Simulation summary

compound & case & functional & remark & result \\
\hline
non-crystalline InGaZnO$_4$ & O atom (neighbours Ga at 1.91 Å (which has 3 O), Zn at 2.02 Å (4 O), Zn at 2.07 Å (4 O), Zn at 2.08 Å (4 O); 2.74 Å from the defect) at an O vacancy (charge 0; the missing O was bonded to 2 Ga and 1 Zn; nearest metals Ga at 1.4 Å, Ga at 1.5 Å, Zn at 2.8 Å, In at 2.9 Å and In at 3.4 Å), smeared by 1 eV, energy axis anchored to the peak position measured for ZnO & LAK with a full core hole on r2SCAN geometries & not checked against measurements; a learned potential made the glass; includes a lasting rearrangement of the glass & maximum cross-section σ$_{max}$ of the 1st of 3 O K-edge absorption peaks 0.97 Mb; O K-edge XANES peak height (absolute cross section, 2nd of 3 peaks) 1.11 Mb; σ$_{abs}$ at the 3rd of 3 O K-edge peaks 0.38 Mb \\
amorphous oxide with a metal composition of In:Ga:Zn = 1:1:4 & mean spectrum of 32 random O atoms, pristine, broadened by 1 eV, energies aligned to the experimental peak of ZnO & r2SCAN with half a core hole & not checked against measurements; a learned potential made the glass & O K-edge XAS cross section at the maximum of the sole peak 1.10 Mb \\
amorphous In-Ga-Zn oxide (In:Ga:Zn = 2:1:2) & O atom (neighbours Zn at 2.10 Å (which has 6 O), In at 2.11 Å (6 O), In at 2.20 Å (5 O), In at 2.28 Å (6 O)), defect-free, quenched sample 4, 1 eV broadening, energy scale calibrated to ZnO's measured peak & r2SCAN with half a core hole & not checked against measurements; a learned potential made the glass & maximum cross-section σ$_{max}$ of the 1st of 5 O K-edge absorption peaks 0.95 Mb; O K-edge XANES peak height (absolute cross section, 2nd of 5 peaks) 0.85 Mb; σ$_{abs}$ at the 3rd of 5 O K-edge peaks 0.89 Mb; O K-edge absorption cross section at the 4th of 5 peaks 0.94 Mb; O K-edge absorption cross section at the 5th of 5 peaks 0.38 Mb \\
amorphous indium-zinc oxide (1:1 In:Zn) & O atom (neighbours Zn at 1.98 Å (which has 4 O), Zn at 2.00 Å (4 O), In at 2.14 Å (6 O), Zn at 2.16 Å (4 O)), defect-free quenched configuration #3, spectral broadening 1 eV, measured ZnO peak used as the energy calibration standard & r2SCAN with half a core hole & not checked against measurements; a learned potential made the glass & maximum cross-section σ$_{max}$ of the 1st of 3 O K-edge absorption peaks 1.06 Mb; O K-edge XANES peak height (absolute cross section, 2nd of 3 peaks) 0.96 Mb; σ$_{abs}$ at the 3rd of 3 O K-edge peaks 0.85 Mb \\
amorphous In-Ga-Zn oxide (In:Ga:Zn = 1:3:2) & O atom (neighbours Ga at 1.93 Å (which has 4 O), Zn at 1.99 Å (4 O), Zn at 2.01 Å (4 O), In at 2.32 Å (5 O)), defect-free, quenched sample 1, 1 eV broadening, energy scale calibrated to ZnO's measured peak & r2SCAN with half a core hole & not checked against measurements; a learned potential made the glass & maximum cross-section σ$_{max}$ of the 1st of 3 O K-edge absorption peaks 1.34 Mb; O K-edge XANES peak height (absolute cross section, 2nd of 3 peaks) 0.69 Mb; σ$_{abs}$ at the 3rd of 3 O K-edge peaks 0.51 Mb \\
amorphous indium-gallium oxide (1:1 In:Ga) & O atom (neighbours Ga at 2.11 Å (which has 5 O), In at 2.11 Å (6 O), In at 2.22 Å (5 O), In at 2.28 Å (7 O)), defect-free quenched configuration #4, spectral broadening 1 eV, measured ZnO peak used as the energy calibration standard & LAK with a full core hole on r2SCAN geometries & not checked against measurements; a learned potential made the glass & maximum cross-section σ$_{max}$ of the 1st of 2 O K-edge absorption peaks 1.17 Mb; O K-edge XANES peak height (absolute cross section, 2nd of 2 peaks) 0.97 Mb \\
amorphous In-Ga-Zn oxide (In:Ga:Zn = 1:2:1) & O atom (neighbours Ga at 1.85 Å (which has 5 O), Zn at 1.91 Å (4 O), In at 2.13 Å (7 O)), defect-free, quenched sample 2, 1 eV broadening, energy scale calibrated to ZnO's measured peak & LAK with a full core hole on r2SCAN geometries & not checked against measurements; a learned potential made the glass & maximum cross-section σ$_{max}$ of the 1st of 3 O K-edge absorption peaks 1.20 Mb; O K-edge XANES peak height (absolute cross section, 2nd of 3 peaks) 0.77 Mb; σ$_{abs}$ at the 3rd of 3 O K-edge peaks 0.46 Mb \\
amorphous oxide with a metal composition of In:Ga:Zn = 4:2:3 & O atom (of a hydroxyl; neighbours Zn at 2.09 Å (which has 5 O), In at 2.18 Å (6 O), In at 2.34 Å (6 O); H at 0.994 Å; 0.99 Å from the defect) at interstitial H (charge +1; as a hydroxyl; nearest metals Zn at 2.3 Å, In at 2.6 Å, In at 2.6 Å, Zn at 2.6 Å and In at 3.0 Å), smeared by 1 eV, energy axis anchored to the peak position measured for ZnO & LAK with a full core hole on r2SCAN geometries & not checked against measurements; a learned potential made the glass; the structure isn't a minimum in HSE06; includes a lasting rearrangement of the glass & maximum cross-section σ$_{max}$ of the 1st of 2 O K-edge absorption peaks 1.01 Mb; O K-edge XANES peak height (absolute cross section, 2nd of 2 peaks) 1.14 Mb \\
amorphous indium-gallium oxide (3:1 In:Ga) & O atom (neighbours Ga at 1.91 Å (which has 4 O), In at 2.18 Å (5 O), In at 2.29 Å (6 O), In at 2.36 Å (6 O); 3.76 Å from the defect) at an O vacancy (charge +2; the missing O was bonded to 2 In and 2 Ga; nearest metals In at 2.2 Å, Ga at 2.4 Å, In at 2.5 Å, Ga at 2.6 Å and Ga at 3.4 Å), smeared by 1 eV, energy axis anchored to the peak position measured for ZnO & r2SCAN with a full core hole & not checked against measurements; a learned potential made the glass; includes a lasting rearrangement of the glass & maximum cross-section σ$_{max}$ of the 1st of 3 O K-edge absorption peaks 1.38 Mb; O K-edge XANES peak height (absolute cross section, 2nd of 3 peaks) 0.77 Mb; σ$_{abs}$ at the 3rd of 3 O K-edge peaks 0.49 Mb \\
amorphous oxide with a metal composition of In:Ga:Zn = 3:1:1 & O atom (neighbours In at 2.11 Å (which has 5 O), In at 2.14 Å (6 O), In at 2.18 Å (6 O), In at 2.31 Å (4 O); 2.59 Å from the defect) at an O vacancy (charge 0; the missing O was bonded to 4 In; nearest metals In at 1.9 Å, In at 2.0 Å, In at 2.6 Å, In at 2.6 Å and In at 3.6 Å), smeared by 1 eV, energy axis anchored to the peak position measured for ZnO & LAK with a full core hole on r2SCAN geometries & not checked against measurements; a learned potential made the glass & maximum cross-section σ$_{max}$ of the 1st of 3 O K-edge absorption peaks 1.05 Mb; O K-edge XANES peak height (absolute cross section, 2nd of 3 peaks) 0.63 Mb; σ$_{abs}$ at the 3rd of 3 O K-edge peaks 0.67 Mb \\
amorphous oxide with a metal composition of In:Ga:Zn = 1:3:6 & O atom (neighbours Ga at 1.89 Å (which has 4 O), Ga at 1.90 Å (4 O), Ga at 1.91 Å (4 O)), defect-free quenched configuration #4, spectral broadening 1 eV, measured ZnO peak used as the energy calibration standard & LAK with a full core hole on r2SCAN geometries & not checked against measurements; a learned potential made the glass & O K-edge XAS cross section at the maximum of the sole peak 1.23 Mb \\
amorphous oxide with a metal composition of In:Ga:Zn = 10:1:1 & O atom (neighbours In at 2.15 Å (which has 6 O), In at 2.17 Å (5 O), In at 2.26 Å (6 O), In at 2.42 Å (6 O)), defect-free quenched configuration #3, spectral broadening 1 eV, measured ZnO peak used as the energy calibration standard & LAK with a full core hole on r2SCAN geometries & not checked against measurements; a learned potential made the glass & maximum cross-section σ$_{max}$ of the 1st of 4 O K-edge absorption peaks 0.93 Mb; O K-edge XANES peak height (absolute cross section, 2nd of 4 peaks) 0.86 Mb; σ$_{abs}$ at the 3rd of 4 O K-edge peaks 0.48 Mb; O K-edge absorption cross section at the 4th of 4 peaks 0.25 Mb \\
non-crystalline In$_2$O$_3$ & O atom (neighbours In at 2.16 Å (which has 5 O), In at 2.16 Å (5 O), In at 2.23 Å (5 O), In at 2.28 Å (5 O); 2.29 Å from the defect) at an O vacancy (charge +2; the missing O was bonded to 4 In; nearest metals In at 2.2 Å, In at 2.4 Å, In at 2.4 Å, In at 2.7 Å and In at 4.0 Å), smeared by 1 eV, energy axis anchored to the peak position measured for ZnO & r2SCAN with half a core hole & not checked against measurements; a learned potential made the glass & maximum cross-section σ$_{max}$ of the 1st of 2 O K-edge absorption peaks 1.28 Mb; O K-edge XANES peak height (absolute cross section, 2nd of 2 peaks) 0.86 Mb \\
amorphous In-Ga-Zn oxide (In:Ga:Zn = 5:1:3) & O atom (of a hydroxyl; neighbours Zn at 2.25 Å (which has 5 O), In at 2.33 Å (6 O), In at 2.48 Å (5 O); H at 0.969 Å; 0.97 Å from the defect) at interstitial H (charge +1; as a hydroxyl; nearest metals Zn at 2.6 Å, In at 2.8 Å, Zn at 2.8 Å, In at 2.9 Å and Ga at 3.0 Å), 1 eV broadening, energy scale calibrated to ZnO's measured peak & r2SCAN with half a core hole & not checked against measurements; a learned potential made the glass; includes a lasting rearrangement of the glass & maximum cross-section σ$_{max}$ of the 1st of 3 O K-edge absorption peaks 0.98 Mb; O K-edge XANES peak height (absolute cross section, 2nd of 3 peaks) 0.99 Mb; σ$_{abs}$ at the 3rd of 3 O K-edge peaks 0.53 Mb \\
amorphous oxide with a metal composition of In:Ga:Zn = 4:1:1 & O atom (neighbours Ga at 1.81 Å (which has 4 O), Ga at 1.87 Å (4 O), Zn at 1.95 Å (4 O)), defect-free quenched configuration #2, spectral broadening 1 eV, measured ZnO peak used as the energy calibration standard & r2SCAN with half a core hole & not checked against measurements; a learned potential made the glass & O K-edge XAS cross section at the maximum of the sole peak 1.47 Mb \\
amorphous oxide with a metal composition of In:Ga:Zn = 2:1:1 & O atom (of a hydroxyl; neighbours Ga at 2.12 Å (which has 6 O), In at 2.18 Å (6 O), In at 2.33 Å (6 O); H at 0.978 Å; 0.98 Å from the defect) at interstitial H (charge +1; as a hydroxyl; nearest metals In at 2.6 Å, In at 2.8 Å, Ga at 2.8 Å, In at 2.9 Å and Ga at 3.1 Å), smeared by 1 eV, energy axis anchored to the peak position measured for ZnO & r2SCAN with half a core hole & not checked against measurements; a learned potential made the glass & maximum cross-section σ$_{max}$ of the 1st of 2 O K-edge absorption peaks 1.04 Mb; O K-edge XANES peak height (absolute cross section, 2nd of 2 peaks) 0.97 Mb \\
amorphous oxide with a metal composition of In:Ga:Zn = 5:1:6 & O atom (of a hydroxyl; neighbours Zn at 2.05 Å (which has 4 O), In at 2.10 Å (6 O), In at 2.54 Å (6 O); H at 0.971 Å; 0.97 Å from the defect) at interstitial H (charge +1; as a hydroxyl; nearest metals Zn at 2.2 Å, Zn at 2.5 Å, In at 2.6 Å, In at 2.7 Å and Ga at 2.9 Å), smeared by 1 eV, energy axis anchored to the peak position measured for ZnO & LAK with a full core hole on r2SCAN geometries & not checked against measurements; a learned potential made the glass & maximum cross-section σ$_{max}$ of the 1st of 2 O K-edge absorption peaks 1.63 Mb; O K-edge XANES peak height (absolute cross section, 2nd of 2 peaks) 0.91 Mb \\